First-principles data

We ran r²SCAN+rVV10 on Ba(AsF6)2 (space group P1) and found that its elastic constant (C44) is 5.2 GPa, its elastic constant (C55) is 5.9 GPa, its elastic constant (C66) is 9.1 GPa, its elastic constant (C14) is 0.0 GPa, its elastic constant (C15) is -0.4 GPa and its elastic constant (C16) is 0.2 GPa.